Simulation summary

[r2SCAN meta-GGA] (2 1 1) Sr₂₁La₆O₂₆ surface in Immm (remark: perhaps lowered by a distortion): surface energy per unit area = 0.76 J/m^2